First-principles data

In5P2As3 (Cm) was studied in LDA, where its volume equals 26.6 Å³ per atom. Within GGA-PBEsol, cadmium magnesium zinc oxide (Cd$_{3}$MgZn$_{2}$O$_{6}$) (P31m, #157) (+0.5% uniaxial strain along [11-20]) is found to have a lowest optical phonon at the zone centre (negative if imaginary) of 68.95 cm⁻¹. hafnium platinum selenide (HfPtSe$_{4}$) (P2/m, #10) was studied in PBE+D3(BJ), where its formation energy equals -0.76 eV per atom. Within GFN1-xTB (tight binding), InGa$_{5}$P$_{5}$As (P3m1, #156) (+1% uniaxial strain along [0001]) is found to have an energy relative to the unstrained cell of 0.847 meV/atom and a uniaxial stress, positive in tension of 1.167 GPa. Within r²SCAN+rVV10, AgCuIn (P3m1) is found to have a density of states within about 0.2 eV of the Fermi level of 0.255 states/eV per atom and a mean Fermi velocity of 11.52 10⁵ m/s. Within PET-OMat-S (machine-learned potential), Pb5SSe2Te2 (R3m) (-1.2% biaxial strain in the (0001) plane) is found to have a volume of 31.1 Å³ per atom. Within GLLB-SC, tetragonal zircon BiVO4 (I41/amd) (-2.4% uniaxial strain along [110]) is found to have a hole mass (harmonic mean over directions) of 0.896 m_e. Ba3ZrHf2O9 (P4/mmm) was studied in GGA-PBEsol, where its calculated band gap equals 3.32 eV.